{"formula": "Ge7S2SeTe4", "sg": "R3m", "case": "+0.8% isotropic strain within the (0001) plane", "xc": "r2SCAN meta-GGA", "lattice constant a [Å]": 4.069, "lattice constant c [Å]": 74.25, "density [g/cm³]": 5.436, "mean distance to the nearest neighbour [Å]": 2.716, "shortest distance from Ge to its first shell of neighbours [Å]": 2.589, "longest distance from Ge to its first shell of neighbours [Å]": 3.265}
{"formula": "LiLa2NbO6", "sg": "P2_1/c", "xc": "r²SCAN+D3(BJ)", "remark": "doubtful", "hole mass (harmonic mean over directions) [m_e]": 2.403}
{"formula": "Rb2GeClBr3", "sg": "Immm", "xc": "r2SCAN meta-GGA", "density [g/cm³]": 3.516, "mean distance to the nearest neighbour [Å]": 2.916, "lattice constant a [Å]": 5.217, "lattice constant b [Å]": 5.430, "lattice constant c [Å]": 17.30, "mean distance from the Rb site to its 9 nearest neighbours [Å]": 3.659}
{"formula": "Sc3SnP2", "sg": "P6_3/mmc", "xc": "HSE06 hybrid DFT", "elastic constant C33 [GPa]": 164.6, "elastic constant C44 [GPa]": 68.22, "Poisson's ratio (Hill average)": 0.228, "longitudinal speed of sound in a polycrystal [km/s]": 6.269, "transverse speed of sound in a polycrystal [km/s]": 3.721, "elastic Debye temperature [K]": 447.1}